| Crystal | Case | Method | Ni 3d share of the orbital emptied by vertical ionization [%] | Ni 4s share of the orbital emptied by vertical ionization [%] | Root-mean-square radius of the orbital emptied by vertical ionization [Å] |
|---|---|---|---|---|---|
| gaseous Ni(acac) | name: (acetylacetonato)nickel | ωB97M-V//ωB97X-D3(BJ) | 85 | 13 | 0.9 |